Computed values

formula & case & method & remark & result \\
\hline
gas-phase reaction TaCl4Br → TaCl4 + Br & - & a collision-limit estimate on ωB97M(2)//PBE0-D3(BJ) & not checked against measurements & log10(k∞,max/s⁻¹) at 200 °C -14.7; log10(k∞,max/s⁻¹) at 300 °C -9.2; log10(k∞,max/s⁻¹) at 400 °C -5.4 \\
gas-phase reaction SiCl3(NHEt) → SiCl3 + NHEt & - & a collision-limit estimate on ωB97M(2)//PBE0-D3(BJ) & not checked against measurements & log10(k∞,max/s⁻¹) at 200 °C -29.7; log10(k∞,max/s⁻¹) at 300 °C -21.1; log10(k∞,max/s⁻¹) at 400 °C -15.1 \\
the gas-phase reaction [Ca(Me-amd)2]2 → 2 Ca(Me-amd)2 & Me-amd: N,N'-dimethylacetamidinato & a collision-limit estimate on PBE0-D3(BJ) & not checked against measurements & log10(k∞,max/s⁻¹) at 200 °C -0.1; log10(k∞,max/s⁻¹) at 300 °C 3.3; log10(k∞,max/s⁻¹) at 400 °C 5.7 \\
gas-phase reaction NH2F → NHF + H & - & a collision-limit estimate on CCSD(T)//PBE0-D3(BJ) & not checked against measurements & log10(k∞,max/s⁻¹) at 200 °C -24.9; log10(k∞,max/s⁻¹) at 300 °C -17.6; log10(k∞,max/s⁻¹) at 400 °C -12.5 \\
the gas-phase reaction Ba(thd)2 → Ba(thd) + thd & thd: 2,2,6,6-tetramethyl-3,5-heptanedionato & a collision-limit estimate on PBE0-D3(BJ) & not checked against measurements & log10(k∞,max/s⁻¹) at 200 °C -30.7; log10(k∞,max/s⁻¹) at 300 °C -21.6; log10(k∞,max/s⁻¹) at 400 °C -15.2 \\
gas-phase reaction BiMe2(OtBu) → BiMe2 + OtBu & - & a collision-limit estimate on r2SCAN-D4//PBE0-D3(BJ) & not checked against measurements & log10(k∞,max/s⁻¹) at 200 °C -7.7; log10(k∞,max/s⁻¹) at 300 °C -3.0; log10(k∞,max/s⁻¹) at 400 °C 0.3 \\
gas-phase reaction CrCl → Cr + Cl & - & a collision-limit estimate on CCSD(T)//PBE0-D3(BJ) & not checked against measurements; a large T1 diagnostic & log10(k∞,max/s⁻¹) at 200 °C -26.3; log10(k∞,max/s⁻¹) at 300 °C -19.2; log10(k∞,max/s⁻¹) at 400 °C -14.2 \\
the gas-phase reaction Sn(OH)3 → Sn(OH)2 + OH & - & a collision-limit estimate on CCSD(T)//PBE0-D3(BJ) & not checked against measurements & log10(k∞,max/s⁻¹) at 200 °C -1.9; log10(k∞,max/s⁻¹) at 300 °C 1.4; log10(k∞,max/s⁻¹) at 400 °C 3.6 \\
gas-phase reaction Y(iPr)Cl2 → YCl2 + iPr & - & a collision-limit estimate on CCSD(T)//PBE0-D3(BJ) & not checked against measurements & log10(k∞,max/s⁻¹) at 200 °C -9.2; log10(k∞,max/s⁻¹) at 300 °C -4.2; log10(k∞,max/s⁻¹) at 400 °C -0.7 \\
the gas-phase reaction SiH2F2 → SiHF2 + H & - & a collision-limit estimate on PBE0-D3(BJ) & not checked against measurements & log10(k∞,max/s⁻¹) at 200 °C -24.9; log10(k∞,max/s⁻¹) at 300 °C -17.5; log10(k∞,max/s⁻¹) at 400 °C -12.4 \\
gas-phase reaction WOF4(NMe3) → WOF4 + NMe3 & - & a collision-limit estimate on CCSD(T)//PBE0-D3(BJ) & not checked against measurements & log10(k∞,max/s⁻¹) at 200 °C 4.8; log10(k∞,max/s⁻¹) at 300 °C 7.1; log10(k∞,max/s⁻¹) at 400 °C 8.7 \\
gas-phase reaction Zr(NMe2)4(NHMe2) → Zr(NMe2)4 + HNMe2 & - & a collision-limit estimate on ωB97M(2)//PBE0-D3(BJ) & not checked against measurements & log10(k∞,max/s⁻¹) at 200 °C 12.9 \\
gas-phase reaction Zn(NHtBu)2 → Zn(NHtBu) + NHtBu & - & a collision-limit estimate on PBE0-D3(BJ) & not checked against measurements & log10(k∞,max/s⁻¹) at 200 °C -14.5; log10(k∞,max/s⁻¹) at 300 °C -8.4; log10(k∞,max/s⁻¹) at 400 °C -4.1 \\
gas-phase reaction SiH3(NEtMe) → SiH2(NEtMe) + H & - & a collision-limit estimate on ωB97M-V//PBE0-D3(BJ) & not checked against measurements & log10(k∞,max/s⁻¹) at 200 °C -24.6; log10(k∞,max/s⁻¹) at 300 °C -17.4; log10(k∞,max/s⁻¹) at 400 °C -12.3 \\
the gas-phase reaction AlMe2(StBu) → AlMe2 + StBu & - & a collision-limit estimate on PBE0-D3(BJ) & not checked against measurements & log10(k∞,max/s⁻¹) at 200 °C -22.2; log10(k∞,max/s⁻¹) at 300 °C -15.0; log10(k∞,max/s⁻¹) at 400 °C -10.0 \\
gas-phase reaction Zr(vinyl)Cl3 → ZrCl3 + vinyl & - & a collision-limit estimate on r2SCAN-D4//PBE0-D3(BJ) & not checked against measurements & log10(k∞,max/s⁻¹) at 200 °C -16.0; log10(k∞,max/s⁻¹) at 300 °C -10.1; log10(k∞,max/s⁻¹) at 400 °C -5.9 \\
gas-phase reaction AlCl3(SMe2) → AlCl3 + Me2S & - & a collision-limit estimate on CCSD(T)//PBE0-D3(BJ) & not checked against measurements & log10(k∞,max/s⁻¹) at 200 °C 4.9; log10(k∞,max/s⁻¹) at 300 °C 7.2; log10(k∞,max/s⁻¹) at 400 °C 8.8 \\
gas-phase reaction TiCl3Br → TiCl3 + Br & - & a collision-limit estimate on ωB97M-V//PBE0-D3(BJ) & not checked against measurements; unsure, as CCSD(T) disagrees & log10(k∞,max/s⁻¹) at 200 °C -13.4; log10(k∞,max/s⁻¹) at 300 °C -8.2; log10(k∞,max/s⁻¹) at 400 °C -4.5 \\
gas-phase reaction GaMeCl2 → GaCl2 + Me & - & a collision-limit estimate on ωB97M(2)//PBE0-D3(BJ) & not checked against measurements & log10(k∞,max/s⁻¹) at 200 °C -17.6; log10(k∞,max/s⁻¹) at 300 °C -11.4; log10(k∞,max/s⁻¹) at 400 °C -7.1 \\
gas-phase reaction Cr(CO)5(N2) → Cr(CO)4(N2) + CO & - & a collision-limit estimate on r2SCAN-D4//PBE0-D3(BJ) & not checked against measurements & log10(k∞,max/s⁻¹) at 200 °C -0.7; log10(k∞,max/s⁻¹) at 300 °C 2.7; log10(k∞,max/s⁻¹) at 400 °C 5.1 \\
gas-phase reaction SnMe3(Me-amd) → SnMe2(Me-amd) + Me & Me-amd: N,N'-dimethylacetamidinato & a collision-limit estimate on ωB97M-V//PBE0-D3(BJ) & not checked against measurements & log10(k∞,max/s⁻¹) at 200 °C -12.6; log10(k∞,max/s⁻¹) at 300 °C -7.1; log10(k∞,max/s⁻¹) at 400 °C -3.2 \\
gas-phase reaction [Hf(OH)4]2 → 2 Hf(OH)4 & - & a collision-limit estimate on ωB97M(2)//PBE0-D3(BJ) & not checked against measurements & log10(k∞,max/s⁻¹) at 200 °C 4.3; log10(k∞,max/s⁻¹) at 300 °C 7.3; log10(k∞,max/s⁻¹) at 400 °C 9.4 \\
gas-phase reaction Ti(NMe2)3(OMe) → Ti(NMe2)2(OMe) + NMe2 & - & a collision-limit estimate on PBE0-D3(BJ) & not checked against measurements & log10(k∞,max/s⁻¹) at 200 °C -13.8; log10(k∞,max/s⁻¹) at 300 °C -7.9; log10(k∞,max/s⁻¹) at 400 °C -3.7 \\
gas-phase reaction GeF3Cl → GeF2Cl + F & - & a collision-limit estimate on PBE0-D3(BJ) & not checked against measurements & log10(k∞,max/s⁻¹) at 200 °C -36.4; log10(k∞,max/s⁻¹) at 300 °C -27.0; log10(k∞,max/s⁻¹) at 400 °C -20.3 \\